{"formula": "SnSSe", "case": "2D slab, uniaxially strained in-plane by +2.25%, normal to a shortest lattice vector", "xc": "PET-OMat-S (machine-learned potential)", "E(ε) − E(0) [meV/atom]": 3.541, "uniaxial stress (tension positive) [N/m]": 1.200}
{"formula": "BiPd", "sg": "#36", "case": "(100)-plane biaxial strain: -0.8%", "xc": "SevenNet-l3i5 (machine-learned potential)", "E(ε) − E(0) [meV/atom]": 0.455, "mean biaxial stress (tension positive) [GPa]": -0.406}
{"formula": "alpha-quartz SiO2", "sg": "P3221", "case": "+0.5% biaxial strain in the (0001) plane", "xc": "non-SCC DFTB (tight binding)", "E(ε) − E(0) [meV/atom]": 0.137, "mean biaxial stress (tension positive) [GPa]": 0.363}
{"formula": "Sc2O3", "sg": "#167", "case": "-1% strain applied along the [1-100] axis", "xc": "rigid-ion Morse (force field)", "E(ε) − E(0) [meV/atom]": 0.908, "tension-positive uniaxial stress [GPa]": -2.482}
{"formula": "AgCu3Ni2Sn2", "sg": "#6", "case": "(001)-plane biaxial strain: -1%", "xc": "SevenNet-l3i5 (machine-learned potential)", "E(ε) − E(0) [meV/atom]": 1.084, "mean biaxial stress (tension positive) [GPa]": -1.246}
{"formula": "ZrGeO4", "sg": "#119", "case": "(110)-plane biaxial strain: -1.5%", "xc": "DFT (r2SCAN)", "E(ε) − E(0) [meV/atom]": 4.703, "mean biaxial stress (tension positive) [GPa]": -3.708}
{"formula": "ordered In0.75Al0.25As", "sg": "#160", "case": "(0001)-plane biaxial strain: -1.6%", "xc": "PBE+D3(BJ)", "E(ε) − E(0) [meV/atom]": 5.277, "mean biaxial stress (tension positive) [GPa]": -1.996}
{"formula": "ordered InP0.25As0.5Sb0.25", "sg": "#160", "case": "(0001)-plane biaxial strain: -1.5%", "xc": "DFT (PBE)", "E(ε) − E(0) [meV/atom]": 4.378, "mean biaxial stress (tension positive) [GPa]": -1.562}
{"formula": "ZnSnBr6", "case": "2D slab, +2% in-plane biaxial strain", "xc": "DFT (PBEsol)", "E(ε) − E(0) [meV/atom]": 3.142, "average in-plane stress (tensile positive) [N/m]": 0.577}
{"formula": "GeHfO4", "sg": "#11", "case": "-1.5% strain applied along the [100] axis", "xc": "DFT (PBEsol)", "E(ε) − E(0) [meV/atom]": 0.688, "tension-positive uniaxial stress [GPa]": -0.502}
{"formula": "HfSn2S5Se", "case": "2D slab, +0.75% in-plane biaxial strain", "xc": "MACE-MPA-0 (machine-learned potential)", "E(ε) − E(0) [meV/atom]": 1.181, "average in-plane stress (tensile positive) [N/m]": 0.617}
{"formula": "SrTiGeO5", "sg": "#14", "case": "(001)-plane biaxial strain: +1.2%", "xc": "DFT (PBEsol)", "E(ε) − E(0) [meV/atom]": 2.415, "mean biaxial stress (tension positive) [GPa]": 2.500}
{"formula": "ordered Sn0.5Ge0.25Si0.25", "sg": "#12", "case": "(100) in-plane biaxial strain of +4.5%, no out-of-plane cell relaxation", "xc": "GFN1-xTB (tight binding)", "E(ε) − E(0) [meV/atom]": 46.21, "mean biaxial stress (tension positive) [GPa]": 5.471}
{"formula": "hcp Ru", "sg": "P63/mmc", "case": "+1.5% biaxial strain in the (0001) plane", "xc": "EAM (force field)", "E(ε) − E(0) [meV/atom]": 4.785, "mean biaxial stress (tension positive) [GPa]": 3.406}
{"formula": "ordered Hf0.5Ti1.5CN", "sg": "#25", "case": "-3% strain applied along the [010] axis", "xc": "PET-OMAD-S (machine-learned potential)", "E(ε) − E(0) [meV/atom]": 17.71, "tension-positive uniaxial stress [GPa]": -19.61}
{"formula": "MnFeNi6", "sg": "#123", "case": "(100)-plane biaxial strain: +1%", "xc": "MACE-MPA-0 (machine-learned potential)", "E(ε) − E(0) [meV/atom]": 1.872, "mean biaxial stress (tension positive) [GPa]": 2.589}
{"formula": "MoIr", "sg": "#166", "case": "(0001)-plane biaxial strain: +4.5%", "xc": "SevenNet-0 (machine-learned potential)", "E(ε) − E(0) [meV/atom]": 73.43, "mean biaxial stress (tension positive) [GPa]": 15.76}
{"formula": "Cu2GaInSe4", "sg": "I-4", "case": "+1.2% biaxial strain in the (001) plane", "xc": "PBE0", "remark": "doubtful: it includes the strain energy of another functional's geometry", "E(ε) − E(0) [meV/atom]": -1.122}
{"formula": "ordered CuGa0.5Al0.5O2", "sg": "#164", "case": "(10-10)-plane biaxial strain: +2.4%", "xc": "MACE-MPA-0 (machine-learned potential)", "E(ε) − E(0) [meV/atom]": 13.22, "mean biaxial stress (tension positive) [GPa]": 7.763}
{"formula": "Ga3AlAs4", "sg": "Cm", "case": "-0.5% biaxial strain in the (001) plane", "xc": "GFN1-xTB (tight binding)", "E(ε) − E(0) [meV/atom]": 0.329, "mean biaxial stress (tension positive) [GPa]": -0.471}
{"formula": "ordered Mg0.5Zn0.5O", "sg": "#156", "case": "-0.75% strain applied along the [11-20] axis", "xc": "rigid-ion Morse (force field)", "E(ε) − E(0) [meV/atom]": 0.196, "tension-positive uniaxial stress [GPa]": -0.707}
{"formula": "GeSi2O6", "sg": "#5", "case": "(001)-plane biaxial strain: -3%", "xc": "CHGNet 0.3.0 (machine-learned potential)", "E(ε) − E(0) [meV/atom]": 4.849, "mean biaxial stress (tension positive) [GPa]": -1.849}
{"formula": "BiMn2VO7", "sg": "#8", "case": "(001) in-plane biaxial strain of +2%, no out-of-plane cell relaxation", "xc": "MACE-MPA-0 (machine-learned potential)", "E(ε) − E(0) [meV/atom]": 7.708, "mean biaxial stress (tension positive) [GPa]": 4.574}
{"formula": "GaSe", "case": "2D slab, uniaxial strain of +1% parallel to the shortest primitive vector", "xc": "PW91", "E(ε) − E(0) [meV/atom]": 0.527, "uniaxial stress (tension positive) [N/m]": 0.641}